{"formula": "electron-attachment-induced fragmentation of vapor-phase RuOF2 into RuOF⁻ and neutral F", "xc": "CCSD(T)//ωB97X-D3(BJ)", "remark": "not checked against measurements; some of this molecule's thresholds have a large triples correction; a ground state's spin is unsure", "0 K thermochemical limit for the reaction [eV]": 2.30}
{"formula": "gas-phase negative ion formation via e⁻ + CrOCl2 → CrCl2 + O⁻", "xc": "r²SCAN-D4//ωB97X-D3(BJ)", "remark": "not checked against measurements", "0 K thermochemical limit for the reaction [eV]": 3.76}
{"formula": "the gas-phase dissociative electron attachment e⁻ + MoCp2(OH)2 → MoCp(OH)2 + Cp⁻", "xc": "PBE0-D3(BJ)//ωB97X-D3(BJ)", "remark": "not checked against measurements; a ground state's spin is unsure", "0 K thermochemical limit for the reaction [eV]": 0.67}
{"formula": "the gas-phase ion-pair formation e⁻ + CF3COOH → CF3CO2⁺ (as loosely held pieces) + H⁻ + e⁻", "case": "parent molecule: trifluoroacetic acid", "xc": "B2GP-PLYP-D3(BJ)//ωB97X-D3(BJ)", "remark": "not checked against measurements", "0 K thermochemical limit for the reaction [eV]": 11.64}
{"formula": "gas-phase dissociative ionization e⁻ + In(Me-amd) → In⁺ + Me-amd + 2 e⁻", "case": "Me-amd: N,N'-dimethylacetamidinato", "xc": "r²SCAN-D4//ωB97X-D3(BJ)", "remark": "not checked against measurements", "0 K thermochemical limit for the reaction [eV]": 9.03}
{"formula": "gas-phase dissociative ionization e⁻ + Ir(CNMe) → Ir⁺ + CNMe + 2 e⁻", "case": "CNMe: methyl isocyanide", "xc": "CCSD(T)//ωB97X-D3(BJ)", "remark": "not checked against measurements; a large triples correction; a ground state's spin is unsure", "0 K thermochemical limit for the reaction [eV]": 11.43}
{"formula": "the gas-phase dissociative electron attachment e⁻ + TaF3Cl2 → TaF2Cl2⁻ + F", "xc": "r²SCAN-D4//ωB97X-D3(BJ)", "remark": "not checked against measurements", "0 K thermochemical limit for the reaction [eV]": 4.05}
{"formula": "gas-phase dissociative electron attachment e⁻ + Te(OH)(OiPr) → Te(OH)⁻ + OiPr", "xc": "PBE0-D3(BJ)//ωB97X-D3(BJ)", "remark": "not checked against measurements", "0 K thermochemical limit for the reaction [eV]": 0.57}